Simulation summary

Crystal	System	Method	Remark	Result
amorphous In-Ga-Zn oxide (In:Ga:Zn = 1:3:6)	O atom (bonded to 2 Ga and 1 Zn; 2.90 Å from the defect) at an O vacancy holding two H (charge +2; as one H on metal and a hydroxyl; the missing O was bonded to 2 Ga and 1 Zn; nearest metals Ga at 1.8 Å, Ga at 1.9 Å, Zn at 2.6 Å, Zn at 3.2 Å and Ga at 3.4 Å)	LAK on r²SCAN geometries	such values missed their lab check; a learned potential made the glass	C_Q (e²qQ/h) of ¹⁷O 4.58 MHz
the product complex of the gas-phase ligand exchange MoO2F2 + Al(N(CH3)2)3 → MoO2(N(CH3)2)F + Al(N(CH3)2)2F	singlet	ωB97X-D3(BJ)	-	Al–F separation for the bond created by the reaction 1.67 Å; MBO of the Al–F bond that forms in the reaction 1.08
pristine Cu(111) after an uptake of 13.7 N atoms nm⁻²	recoil ejection of N from the surface, kick along the outward normal to the N atom, which has 4 N-Cu bonds to the surface and is outermost, 0.66 nm² cell at 0 K	r²SCAN	-	mean nitrogen-copper bond length to the surface before the kick 1.85 Å; Bader charge on the kicked N atom before the kick -1.10 e; mean Bader charge on the bonded Cu neighbors before the kick 0.52 e
Sr-Ge co-doped wurtzite AlN with 25% Sr and 25% Ge on the cation sites	stress-free, one quasi-random Al24Sr12Ge12N48 cell	r²SCAN	not checked against measurements	lattice parameter a 3.349 Å; cell length c 5.268 Å
CuCl* → Cu* + Cl* on θ-CuAl2(001) (Al-terminated) with 6.2 C2H5/nm² preadsorbed	1.46 nm² cell	harmonic transition-state theory on rev-vdW-DF2	this method missed its lab check on clean surfaces' barriers; the surface itself rearranges; the layer has a lower arrangement that the search missed	log10(kf/s⁻¹) at 200 °C 6.6; log10(kf/s⁻¹) at 300 °C 7.6; log10(kf/s⁻¹) at 400 °C 8.4
amorphous In-Ga-Zn oxide (In:Ga:Zn = 2:1:1)	O atom (of a hydroxyl; neighbours Ga at 1.89 Å (which has 4 O), In at 2.22 Å (6 O); H at 0.966 Å; 0.97 Å from the defect) at interstitial H (charge +1; as a hydroxyl; nearest metals Ga at 2.5 Å, In at 2.7 Å, In at 3.0 Å, In at 3.3 Å and Zn at 3.5 Å), 1 eV broadening, energy scale calibrated to ZnO's measured peak	r²SCAN with half a core hole	not checked against measurements; a learned potential made the glass	absolute height of the 1st of 2 peaks in the oxygen K-edge absorption spectrum 1.35 Mb; oxygen K-edge photoabsorption cross section at peak 2 of 2 0.90 Mb
hydroxylated monoclinic ZrO2(001) surface (7.5 bridging OH/nm²)	C atom (in C6H17HfN2O; bonded to 3 H and N; one of 2 alike) of the adsorbed product of the step O-Hf(NEtMe)3* + H2O → O-Hf(NEtMe)2(OH)* + HNEtMe (earlier: Hf(NEtMe)4 binds at O-H and loses NEtMe as HNEtMe), coverage 0.93 per nm²	HSE06 ΔSCF on r²SCAN+rVV10 geometries	not checked against measurements; the product may have lower forms	C 1s binding-energy shift relative to gas-phase Hf(NEtMe)4 (C bonded to 3 H and N), averaged over 4 atoms of this kind -0.61 eV
gaseous SiF2(NH2)2	name: diaminodifluorosilane	G0W0@ωB97X-D3(BJ)//ωB97X-D3(BJ)	-	EB of occupied level 7 (numbered from the HOMO, degenerate levels grouped) 17.0 eV; EB of occupied level 8 (numbered from the HOMO, degenerate levels grouped) 17.8 eV; EB of occupied level 9 (numbered from the HOMO, degenerate levels grouped) 17.8 eV; EB of occupied level 10 (numbered from the HOMO, degenerate levels grouped) 19.4 eV
amorphous InGaZnO_x (In/Ga/Zn molar ratio 2/1/2)	O atom (bonded to 3 In and 1 Zn; 3.20 Å from the defect) at interstitial H (charge +1; as a hydroxyl; nearest metals Zn at 2.5 Å, Zn at 2.6 Å, In at 2.8 Å, In at 2.8 Å and In at 3.2 Å)	LAK on r²SCAN geometries	such values missed their lab check; a learned potential made the glass; includes a lasting rearrangement of the glass	C_Q (e²qQ/h) of ¹⁷O -2.40 MHz
amorphous Ga-Zn-O with Ga:Zn = 2:1	O atom (bonded to 3 Ga; 2.64 Å from the defect) (the lower in coupling of 2 such) at an O vacancy holding one H (charge +1; as H on metal; the missing O was bonded to 2 Ga and 1 Zn; nearest metals Zn at 1.7 Å, Ga at 1.8 Å, Ga at 3.1 Å, Ga at 3.3 Å and Ga at 3.3 Å)	HSE06 on r²SCAN geometries	such values missed their lab check; a learned potential made the glass	C_Q (e²qQ/h) of ¹⁷O 4.74 MHz
vitreous Hf2Si2O5N2	reaction Si-N + H2 → Si-H + H-N of one molecule with one Si-N bond, mean over 3 typical bonds	r²SCAN+rVV10	this method missed its lab check on reaction energies; a learned potential made the glass; the search is unsure in glasses with a metal; many such bonds gave no path; at some sites the attacked bond doesn't fully break	ΔrE relative to the infinitely separated molecule and glass, negative if exoergic 1.33 eV
aqueous hydrolysis of the Si–N bond in the silicon nitride cluster model Si(NHSiH3)2(OH)–NHSiH3, assisted by acetic acid	3 further explicit waters, etchant at 1 mol/L, associative path	ωB97M-V/C-PCM//B3LYP-D4	this method missed its lab check; ωB97M-V's Si-N barriers are far below those from measured etch rates	effective activation Gibbs energy at 25 °C (maximum rise above the lowest preceding minimum, reactants included) 70.1 kJ mol⁻¹; log10 of the Eyring rate constant per bond (s⁻¹) at 25 °C and 1 M etchant 0.5
a free-standing (10-10) film of 3 cation layers cut from α (corundum, R-3c) Ga2O3	indexed on a 5.0 × 5.0 × 13.4 Å cell, bare	r²SCAN+rVV10	not checked against measurements	polymorph energy difference, parent bulk minus β (C2/m) -1.3 meV per cation
Ru(0001), with a quarter layer of O in hcp hollows (2×2)	band of the symmetric C-H stretch of CH3 bonded to Pt (2 modes per cell) at the reacting site after the step Pt(MeCp)Me3 → Pt(MeCp)Me2* + Me*, 1.0 nm² cell	r²SCAN+rVV10	such values missed their lab check in r2SCAN+rVV10; the product may have lower forms	harmonic frequency ω of the band's lowest-frequency mode 2993 cm⁻¹; ν̃_harm of the band's highest-wavenumber component 3002 cm⁻¹
amorphous In-Ga-Zn oxide (In:Ga:Zn = 3:1:1)	Ga atom (neighbours O at 1.83, 1.84, 1.92 and 2.01 Å; H at 1.79 Å; nearest metal Ga at 2.99 Å; 1.79 Å from the defect) at an O vacancy with one H 2.1 Å away (charge -1; as H on metal; the missing O was bonded to 1 In and 3 Zn; the metals nearest to the vacant site are Zn at 1.6 Å, Zn at 1.9 Å, In at 2.0 Å, Zn at 2.7 Å and Zn at 3.3 Å)	r²SCAN ΔSCF	not checked against measurements; a learned potential made the glass; it may ionize in a larger cell; metals trap two of the electrons, and in HSE06 such forms are almost never as stable as charge +1; without the cell's charged background, about 0.2 eV higher per unit of positive charge	XPS chemical shift ΔEb of the Ga 2p level relative to its mean in the defect-free film -0.27 eV
amorphous ZrF4	reaction ZrH3* + F* + H2(g) → ZrH4* + HF(g) at a top Zr atom (originally bonded to 6 F), 1.39 nm² cell	r²SCAN+rVV10	not checked against measurements; one site of one small amorphous model	ΔE_rxn for the ligand-uptake step 2.11 eV